Calculated properties

[LAK on r2SCAN geometries] amorphous In-Ga oxide (In:Ga = 2:1), O atom (bonded to 3 In and 1 Ga; 3.25 Å from the defect) at an O vacancy (charge +2; the missing O was bonded to 3 In; nearest metals In at 1.8 Å, In at 2.1 Å, In at 2.5 Å, In at 3.3 Å and Ga at 3.3 Å) (remark: such values missed their lab check; a learned potential made the glass; includes a lasting rearrangement of the glass): ¹⁷O QCC (C_Q) = -1.75 MHz
[r2SCAN with semicore states] amorphous ternary oxide containing indium and zinc in a mole ratio of 1 to 2, O atom (bonded to 1 In and 3 Zn at 1.95 to 2.28 Å), no defects, quench #3 (remark: such values missed their lab check; a learned potential made the glass): ¹⁷O QCC (C_Q) = 3.51 MHz
[r2SCAN] amorphous mixed oxide of indium, gallium and zinc in the atomic proportions 2:3:1, O atom (bonded to 1 In and 2 Ga; 3.60 Å from the defect) at an O vacancy (charge +2; the missing O was bonded to 1 In and 2 Ga; nearest metals In at 2.0 Å, Ga at 2.3 Å, Ga at 2.5 Å, Ga at 3.5 Å and Ga at 3.7 Å) (remark: such values missed their lab check; a learned potential made the glass; includes a lasting rearrangement of the glass): ¹⁷O QCC (C_Q) = 4.36 MHz, EFG tensor asymmetry = 0.43
[r2SCAN with semicore states] amorphous ternary oxide containing indium and gallium in a mole ratio of 1 to 1, O atom (bonded to 1 In and 2 Ga at 1.79 to 2.16 Å), no defects, quench #8 (remark: such values missed their lab check; a learned potential made the glass): ¹⁷O QCC (C_Q) = 5.81 MHz
[LAK on r2SCAN geometries] amorphous ternary oxide containing indium and zinc in a mole ratio of 5 to 1, O atom (bonded to 3 In; 3.27 Å from the defect) at an O vacancy (charge +2; the missing O was bonded to 3 In; nearest metals In at 2.3 Å, In at 2.4 Å, In at 2.4 Å, In at 3.2 Å and In at 3.5 Å) (remark: such values missed their lab check; a learned potential made the glass): ¹⁷O QCC (C_Q) = 4.56 MHz
[LAK on r2SCAN geometries] amorphous In-Ga oxide (In:Ga = 1:2), O atom (bonded to 3 Ga; 2.63 Å from the defect) at interstitial H (charge -1; as a hydroxyl; nearest metals Ga at 2.4 Å, Ga at 2.4 Å, Ga at 2.5 Å, In at 2.6 Å and Ga at 3.1 Å) (remark: such values missed their lab check; a learned potential made the glass; metals trap two of the electrons, and in HSE06 such forms are almost never as stable as charge +1; includes a lasting rearrangement of the glass): ¹⁷O QCC (C_Q) = 5.22 MHz
[r2SCAN] amorphous In-Ga-Zn oxide (In:Ga:Zn = 1:2:1), O atom (bonded to 2 In and 1 Ga; 2.58 Å from the defect) at interstitial H (charge +1; as a hydroxyl; nearest metals Ga at 2.4 Å, Ga at 2.5 Å, In at 2.6 Å, Ga at 2.7 Å and In at 3.0 Å) (remark: such values missed their lab check; a learned potential made the glass): ¹⁷O QCC (C_Q) = 3.97 MHz, EFG tensor asymmetry = 0.11
[HSE06 on r2SCAN geometries] amorphous InGaZnO4 (cooled at 3 K/ps), O atom (bonded to 1 In, 1 Ga and 2 Zn; 1.86 Å from the defect) at interstitial H (charge +1; as a hydroxyl; nearest metals In at 2.6 Å, In at 2.6 Å, In at 2.6 Å, Zn at 2.7 Å and Zn at 3.0 Å) (remark: such values missed their lab check; a learned potential made the glass): ¹⁷O QCC (C_Q) = 2.42 MHz
[r2SCAN] amorphous In-Ga-Zn oxide (In:Ga:Zn = 5:1:3), O atom (bonded to 3 In and 1 Zn; 3.84 Å from the defect) at interstitial H (charge +1; as a hydroxyl; nearest metals Zn at 2.4 Å, Zn at 2.5 Å, Zn at 2.5 Å, In at 2.6 Å and In at 2.7 Å) (remark: such values missed their lab check; a learned potential made the glass; the structure isn't a minimum in HSE06; includes a lasting rearrangement of the glass): ¹⁷O QCC (C_Q) = -2.69 MHz, EFG tensor asymmetry = 0.67
[LAK on r2SCAN geometries] amorphous form of Ga2O3, O atom (bonded to 3 Ga; 3.81 Å from the defect) at an O vacancy holding two H (charge +2; as one H on metal and a hydroxyl; the missing O was bonded to 3 Ga; nearest metals Ga at 1.9 Å, Ga at 2.3 Å, Ga at 2.5 Å, Ga at 2.7 Å and Ga at 2.9 Å) (remark: such values missed their lab check; a learned potential made the glass): ¹⁷O QCC (C_Q) = 4.65 MHz
[LAK on r2SCAN geometries] amorphous mixed oxide of indium, gallium and zinc in the atomic proportions 1:4:1, O atom (neighbours Ga at 1.83 Å (which has 4 O), Zn at 1.95 Å (4 O), Ga at 1.96 Å (3 O); 2.96 Å from the defect) at an O vacancy with one H 2.0 Å away (charge -1; as H on metal; the missing O was bonded to 1 In and 2 Ga; the metals nearest to the vacant site are Ga at 1.5 Å, In at 1.6 Å, Ga at 2.3 Å, Ga at 3.3 Å and Zn at 3.6 Å) (remark: such values missed their lab check; a learned potential made the glass; metals trap two of the electrons, and in HSE06 such forms are almost never as stable as charge +1): ¹⁷O QCC (C_Q) = 5.90 MHz, EFG tensor asymmetry = 0.50
[r2SCAN with semicore states] amorphous mixed oxide of indium, gallium and zinc in the atomic proportions 2:1:3, O atom (bonded to 1 In, 1 Ga and 2 Zn at 1.88 to 2.19 Å), no defects, quench #6 (remark: such values missed their lab check; a learned potential made the glass): ¹⁷O QCC (C_Q) = -2.49 MHz
[r2SCAN] amorphous In-Zn oxide (In:Zn = 1:5), O atom (bonded to 4 Zn; 3.88 Å from the defect) at interstitial H (charge -1; as a hydroxyl; nearest metals Zn at 2.4 Å, Zn at 2.6 Å, Zn at 2.7 Å, Zn at 2.9 Å and Zn at 3.0 Å) (remark: such values missed their lab check; a learned potential made the glass; it may ionize in a larger cell; metals trap two of the electrons, and in HSE06 such forms are almost never as stable as charge +1): ¹⁷O QCC (C_Q) = -1.93 MHz, EFG tensor asymmetry = 0.51
[HSE06 on r2SCAN geometries] amorphous mixed oxide of indium, gallium and zinc in the atomic proportions 3:2:1, O atom (of a hydroxyl; neighbours Ga at 1.82 Å (which has 4 O), In at 2.20 Å (4 O); H at 0.979 Å; 0.98 Å from the defect) at interstitial H (charge -1; as a hydroxyl; nearest metals Ga at 2.4 Å, In at 2.8 Å, In at 3.0 Å, In at 3.2 Å and Ga at 3.2 Å) (remark: such values missed their lab check; a learned potential made the glass; it may ionize in a larger cell; metals trap two of the electrons, and in HSE06 such forms are almost never as stable as charge +1; includes a lasting rearrangement of the glass; the sign means little, as η is near 1): ¹⁷O QCC (C_Q) = 7.03 MHz, EFG tensor asymmetry = 0.95
[LAK on r2SCAN geometries] amorphous In2O3, O atom (bonded to 4 In; 3.55 Å from the defect) at an O vacancy holding two H (charge +2; as one H on metal and a hydroxyl; the missing O was bonded to 4 In; nearest metals In at 2.1 Å, In at 2.1 Å, In at 2.4 Å, In at 2.6 Å and In at 3.5 Å) (remark: such values missed their lab check; a learned potential made the glass): ¹⁷O QCC (C_Q) = 1.71 MHz
[LAK on r2SCAN geometries] amorphous ternary oxide containing gallium and zinc in a mole ratio of 1 to 2, O atom (bonded to 1 Ga and 2 Zn; 3.65 Å from the defect) at an O vacancy holding one H (charge +1; as H on metal; the missing O was bonded to 1 Ga and 2 Zn; nearest metals Ga at 1.8 Å, Zn at 1.9 Å, Zn at 2.6 Å, Zn at 3.4 Å and Ga at 3.4 Å) (remark: such values missed their lab check; a learned potential made the glass): ¹⁷O QCC (C_Q) = 4.80 MHz
[HSE06 on r2SCAN geometries] amorphous In-Ga-Zn oxide (In:Ga:Zn = 10:1:1), O atom (bonded to 2 In and 1 Ga; 3.10 Å from the defect) at interstitial H (charge -1; as H on metal; nearest metals In at 1.8 Å, Ga at 2.3 Å, In at 2.9 Å, In at 2.9 Å and In at 3.7 Å) (remark: such values missed their lab check; a learned potential made the glass; usually not the lowest form at this charge): ¹⁷O QCC (C_Q) = 5.43 MHz
[HSE06 on r2SCAN geometries] amorphous In-Ga-Zn oxide (In:Ga:Zn = 4:1:1), O atom (bonded to 3 In and 1 Zn; 3.57 Å from the defect) at an O vacancy (charge 0; the missing O was bonded to 2 In and 1 Ga; nearest metals Ga at 1.6 Å, In at 1.8 Å, In at 2.5 Å, In at 3.3 Å and In at 3.5 Å) (remark: such values missed their lab check; a learned potential made the glass): ¹⁷O QCC (C_Q) = 1.13 MHz
[r2SCAN] amorphous In-Ga oxide (In:Ga = 1:5), O atom (bonded to 3 Ga; 3.50 Å from the defect) at interstitial H (charge -1; as a hydroxyl; nearest metals In at 2.5 Å, Ga at 2.6 Å, Ga at 2.6 Å, In at 3.0 Å and Ga at 3.2 Å) (remark: such values missed their lab check; a learned potential made the glass; metals trap two of the electrons, and in HSE06 such forms are almost never as stable as charge +1): ¹⁷O QCC (C_Q) = 4.92 MHz, EFG tensor asymmetry = 0.73
[r2SCAN] amorphous In-Ga oxide (In:Ga = 3:1), O atom (bonded to 3 In and 1 Ga; 3.46 Å from the defect) at interstitial H (charge -1; as H on metal; nearest metals In at 1.9 Å, In at 1.9 Å, In at 2.4 Å, In at 3.1 Å and In at 3.2 Å) (remark: such values missed their lab check; a learned potential made the glass; usually not the lowest form at this charge; the sign means little, as η is near 1): ¹⁷O QCC (C_Q) = -0.99 MHz, EFG tensor asymmetry = 0.92
[HSE06 on r2SCAN geometries] amorphous ternary oxide containing gallium and zinc in a mole ratio of 2 to 1, O atom (bonded to 2 Ga and 1 Zn; 2.98 Å from the defect) at an O vacancy (charge +2; the missing O was bonded to 2 Ga and 1 Zn; nearest metals Zn at 1.9 Å, Ga at 1.9 Å, Ga at 3.0 Å, Zn at 3.3 Å and Ga at 3.5 Å) (remark: such values missed their lab check; a learned potential made the glass): ¹⁷O QCC (C_Q) = 3.47 MHz
[LAK on r2SCAN geometries] amorphous ternary oxide containing indium and zinc in a mole ratio of 2 to 1, O atom (bonded to 4 In; 3.57 Å from the defect) at an O vacancy holding one H (charge +1; as H on metal; the missing O was bonded to 4 In; nearest metals In at 1.9 Å, In at 2.4 Å, In at 2.4 Å, In at 2.8 Å and Zn at 3.5 Å) (remark: such values missed their lab check; a learned potential made the glass): ¹⁷O QCC (C_Q) = -1.61 MHz
[LAK on r2SCAN geometries] amorphous ternary oxide containing gallium and zinc in a mole ratio of 1 to 1, O atom (bonded to 2 Ga and 1 Zn; to 2 Ga without the defect; 3.82 Å from the defect) at an O vacancy holding one H (charge -1; as H on metal; the missing O was bonded to 2 Ga and 1 Zn; nearest metals Ga at 1.8 Å, Ga at 1.8 Å, Zn at 2.4 Å, Zn at 3.0 Å and Zn at 3.3 Å) (remark: such values missed their lab check; a learned potential made the glass; metals trap two of the electrons): ¹⁷O QCC (C_Q) = 4.92 MHz
[r2SCAN] amorphous ternary oxide containing gallium and zinc in a mole ratio of 1 to 5, O atom (bonded to 4 Zn; 3.74 Å from the defect) at interstitial H (charge -1; as a hydroxyl; nearest metals Zn at 2.5 Å, Zn at 2.5 Å, Zn at 2.6 Å, Zn at 2.6 Å and Zn at 2.9 Å) (remark: such values missed their lab check; a learned potential made the glass; it may ionize in a larger cell; metals trap two of the electrons, and in HSE06 such forms are almost never as stable as charge +1; includes a lasting rearrangement of the glass): ¹⁷O QCC (C_Q) = -2.07 MHz, EFG tensor asymmetry = 0.52
[LAK on r2SCAN geometries] amorphous In-Ga-Zn oxide (In:Ga:Zn = 1:1:4), O atom (bonded to 2 In and 2 Zn; 2.57 Å from the defect) at interstitial H (charge -1; as H on metal; nearest metals Zn at 1.9 Å, In at 1.9 Å, Zn at 2.2 Å, Zn at 2.5 Å and Zn at 3.2 Å) (remark: such values missed their lab check; a learned potential made the glass; usually not the lowest form at this charge; includes a lasting rearrangement of the glass; the sign means little, as η is near 1): ¹⁷O QCC (C_Q) = 1.65 MHz
[r2SCAN with semicore states] amorphous ternary oxide containing gallium and zinc in a mole ratio of 5 to 1, O atom (bonded to 3 Ga at 1.82 to 1.88 Å), no defects, quench #7 (remark: such values missed their lab check; a learned potential made the glass): ¹⁷O QCC (C_Q) = 5.42 MHz